Computed values

Calculations on WTa2VC3 in R3m with SevenNet-0 (machine-learned potential) yield an arithmetic mean of the Voigt and Reuss shear moduli of 71.94 GPa, a Hill Young's modulus EH of 194.3 GPa, an elastic stiffness c11 of 320.9 GPa, an elastic stiffness c12 of 182.5 GPa, an elastic stiffness c13 of 174.1 GPa and an elastic stiffness c33 of 260.9 GPa. With MS-PBEl, we obtain for Au3Pd in Pmm2, No. 25 a DOS near EF (about ±0.2 eV) of 0.343 states/eV per atom and an average band velocity magnitude at EF of 8.730 10⁵ m/s. Calculations on Ra2AuInO4 in P4/mmm, No. 123 (+0.75% (110) biaxial strain) with DFT (r2SCAN) yield an energy difference ΔE with respect to the unstrained lattice of 1.249 meV per atom and an average in-plane normal stress (+ tensile, − compressive) of 1.366 GPa. Calculations on zincblende InN (ε_biax = -4.5% in the (110) plane, all other strains zero) with DFT (r2SCAN) yield an energy difference ΔE with respect to the unstrained lattice of 70.10 meV per atom and an average in-plane normal stress (+ tensile, − compressive) of -17.39 GPa. Calculations on BaLa2ZnTe5 in I4/mcm, No. 140 with PET-MAD-S 1.6 (machine-learned potential) (remark: without LO-TO splitting) yield an ω_max(Γ) of 215 cm⁻¹. With LAK, we obtain for Sc3Ir2In in P4/mmm, No. 123 a heat of formation of -0.98 eV per atom. Calculations on Ta2WAl3 in R-3m with optB86b-vdW yield a DOS near EF (about ±0.2 eV) of 0.635 states/eV per atom. Calculations on ordered Ge0.25Si0.75 in I-42d, No. 122 (+3% [100] uniaxial strain) with DFT (r2SCAN) yield a lowest zone-centre optic mode frequency (negative when imaginary) of 124.2 cm⁻¹. With DFT (r2SCAN), we obtain for Mg2Pb3S5 in R-3m, No. 166 (+2% [1-100] uniaxial strain) a V/N of 23.1 A^3/atom. Calculations on EuIrCuZn in R3m, No. 160 with hybrid DFT (HSE06) yield a net spin moment of 1.77 μB per atom. Calculations on AgSnGaF6 in P312, No. 149 (at 5 gigapascals) with AM05 yield a computed energy gap of 2.41 eV. Calculations on Ca2PbBr6 in C2/m (+2.4% biaxial strain in the (001) plane) with rVV10 yield an energy difference ΔE with respect to the unstrained lattice of 3.671 meV per atom and an average in-plane normal stress (+ tensile, − compressive) of 0.703 GPa. Calculations on rhombohedral BiAlO3 in R3c (+6.75% shear strain between [1-100] and [11-20]) with DFT (r2SCAN) yield a nearest-neighbor distance averaged over all atoms of 1.948 Å, a distance from oxygen to the closest atom in its first coordination shell of 1.849 Å and a longest O–neighbour distance in the first coordination sphere of 2.044 Å. Calculations on Rb2TlPO4 in Imm2 with mBEEF yield a V/N of 19.7 A^3/atom. With rVV10, we obtain for WSn2S2Se4 in P3m1, No. 156 a DOS near EF (about ±0.2 eV) of 0.270 states/eV per atom, an arithmetic mean of the Voigt and Reuss shear moduli of 20.44 GPa, a Hill Young's modulus EH of 52.08 GPa, an elastic stiffness c11 of 111.5 GPa, an elastic stiffness c12 of 33.45 GPa and an elastic stiffness c13 of 16.68 GPa. Calculations on BeAuVO4 in I-4, No. 82 with DFT (LDA) (remark: doubtful) yield a conduction-band effective mass of 0.99 m0. With DFT-PBEsol, we obtain for Mg2CdZnSe4 in Cm, No. 8 a compression modulus of 52 GPa. With DFT-PBEsol, we obtain for Sr2PdSe in R-3m (remark: doubtful) an orientationally averaged electronic relative permittivity εr,∞ of 11.66, an average lattice thermal conductivity at 300 K of 2.914 W m⁻¹ K⁻¹, a phonon thermal conductivity perpendicular to the c-axis at 300 K of 2.664 W m⁻¹ K⁻¹, a lattice thermal conductivity κL along c at 300 K of 3.414 W m⁻¹ K⁻¹, a κl,avg (300 K, no isotope scattering) of 2.960 W m⁻¹ K⁻¹ and a polarization-averaged long-wavelength refractive index of 3.414. With r²SCAN+rVV10, we obtain for SnMoSe4 in Cm, No. 8 (remark: without LO-TO splitting) an ω_max(Γ) of 267 cm⁻¹. With DFT-PBEsol, we obtain for In2AuAlSb2P2 in P1, No. 1 a directionally averaged hole effective mass (harmonic mean) of 0.149 m0. With r²SCAN+SOC, we obtain for BaCaCu2P2 in P-3m1, No. 164 a computed energy gap of 0.00 eV. With PET-OMAD-S+D3(BJ) (machine-learned potential), we obtain for BaSeSO6 in R3, No. 146 (+0.8% (0001) biaxial strain) an energy difference ΔE with respect to the unstrained lattice of 0.589 meV per atom and an average in-plane normal stress (+ tensile, − compressive) of 0.472 GPa. Calculations on Sr2PbO4-type Cd2SnO4 (+1.2% (100) biaxial strain) with GW (G0W0 from r²SCAN) yield a computed energy gap of 1.66 eV. Calculations on ordered Cd0.25Zn0.75O in P-4m2, No. 115 with MACE-MPA-0+D3(BJ) (machine-learned potential) (remark: without LO-TO splitting) yield an ω_max(Γ) of 525 cm⁻¹. With hybrid DFT (HSE06), we obtain for ZrSi2-type HfSi2 (remark: without LO-TO splitting) an ω_max(Γ) of 451 cm⁻¹. With DFT (r2SCAN), we obtain for LiRh in P-6m2, No. 187 a V/N of 13.1 A^3/atom. Calculations on ordered MgS0.5Te0.5 in I-42d, No. 122 with SevenNet-l3i5+D3(BJ) (machine-learned potential) yield a V/N of 26.9 A^3/atom. Calculations on CaRu3SnGe in P-6m2, No. 187 with DFT (r2SCAN) yield a net spin moment of 0.42 μB per atom. With DFT (r2SCAN), we obtain for NaZnSeH in R-3m, No. 166 (-0.75% (11-20) biaxial strain) a V/N of 18.1 A^3/atom. Calculations on NaGaAs in C2/m, No. 12 with DFT (r2SCAN) yield a computed Eg (direct) of 0.749 eV. With DFT-PBEsol, we obtain for C40 VSi2 in P6422 a heat of formation of -0.59 eV per atom. Measurements on VSi2 (P6422) find a formation enthalpy of -125.6 kJ/mol (hexagonal). With HISS, we obtain for PtAg3 in Pm-3m, No. 221 (-1% [001] uniaxial strain) a computed energy gap of 0.00 eV.